Calculated properties

crystal & case & theory & remark & quadrupole coupling C_Q of ²H [MHz] & field-gradient asymmetry η \\
\hline
amorphous phase of InGaZnO4 (3 K/ps quench) & H atom (neighbours Ga at 1.53 Å (which has 3 O); nearest O at 2.24 and 2.69 Å) at an O vacancy holding two H (charge 0; as two H on metals; the missing O was bonded to 2 In and 1 Zn; nearest metals In at 2.0 Å, In at 2.1 Å, Zn at 2.2 Å, Ga at 2.9 Å and Zn at 3.3 Å) & r²SCAN & such values missed their lab check, which had only other elements; a learned potential made the glass & 0.085 & 0.07 \\